Calculated properties

Calculations on a C vacancy (charge 0; 3.8 Å into the 4H-SiC from the interface at the Si face (0001) of 4H-SiC; nearest its centre are Si at 1.8 Å, Si at 1.9 Å and Si at 1.9 Å) in a stack of 4H-SiC slab with SiO2-covered polar surfaces with PBEsol on HSE06 geometries (remark: atoms' shifts narrowly missed their lab check; one small model of the interface) yield an initial-state Si 2p XPS shift produced by the defect at a single atomic site 1.8 Å from its center of 0.36 eV, a defect-induced ΔEB(Si 2p) (initial state, one atom 1.9 Å from the defect center, lower of 2 distinct values there) of -0.11 eV, a mean initial-state Si 2p core-electron binding energy shift (ΔCEBE) induced by the defect on 2 atoms lying 1.9 Å from its centre, the higher in value of 2 classes at that radius of 0.22 eV, an initial-state C 1s XPS shift produced by the defect at a single atomic site 2.9 Å from its center of 0.34 eV, a mean defect-induced chemical shift of the carbon 1s binding energy (initial state, 2 atoms at 3.0 Å from the defect centre) of 0.40 eV and a defect-induced C 1s XPS binding energy shift in the initial-state approximation, averaged over the 4 atoms forming the lower-valued of 2 sets located 3.1 Å from the center of the defect of 0.06 eV.